a beta-tin Si(001) slab (12.4-Å-thick slab) was studied in PET-OMAD-S (machine-learned potential), where its specific surface energy equals 1.15 J/m2. Measurements on Si (Fd-3m) find a surface energy of 1.24 J/m² (single crystal, solid-vapour). The (110) surface of zinc-blende CuCl (F-43m) (16.8 Å film) was studied in r2SCAN (remark: doubtful: it includes the strain energy of another functional's geometry), where its specific surface energy equals -0.14 J/m2. The (010) surface of WMoSi4 (Cmmm) (7.9 Å film) was studied in SevenNet-0 (machine-learned potential), where its specific surface energy equals 1.23 J/m2. Within rev-vdW-DF2, the (010) surface of RuCuBC (Amm2) (5.3 Å film) (remark: doubtful: it includes the strain energy of another functional's geometry) is found to have a specific surface energy of 1.99 J/m2. an orthorhombic W$_2$SiGe$_3$(010) slab (#38) (4.7-Å-thick slab) was studied in PET-MAD-S 1.6 (machine-learned potential), where its specific surface energy equals 1.70 J/m2. The (100) surface of NaMnP (P4/nmm) (7.5 Å film) was studied in LDA (remark: doubtful: it includes the strain energy of another functional's geometry), where its specific surface energy equals 1.40 J/m2. Within r2SCAN, the (010) surface of MoSi2C3 (Imm2) (14.4 Å film) (remark: doubtful: it includes the strain energy of another functional's geometry) is found to have a specific surface energy of 1.73 J/m2. Within PBE, a trirutile Ta$_2$MgO$_6$(001) slab (18.4-Å-thick slab) (remark: doubtful: it includes the strain energy of another functional's geometry) is found to have a specific surface energy of 1.99 J/m2. Within PBE, an orthorhombic SnCuAg$_2$(100) slab (#31) (4.6-Å-thick slab) (remark: doubtful: it includes the strain energy of another functional's geometry) is found to have a specific surface energy of 0.55 J/m2. a chalcopyrite MgSiN$_2$(110) slab (8.1-Å-thick slab) was studied in PBE+D3(BJ) (remark: doubtful: it includes the strain energy of another functional's geometry), where its specific surface energy equals 2.56 J/m2. a rhombohedral KAsF$_6$(11$\bar{2}$0) slab (#148) (11.1-Å-thick slab) was studied in PBEsol, where its specific surface energy equals 0.06 J/m2. Within r2SCAN, a tetragonal NbTi$_4$N$_5$(100) slab (#87) (10.2-Å-thick slab) (remark: doubtful: it includes the strain energy of another functional's geometry) is found to have a specific surface energy of 1.93 J/m2.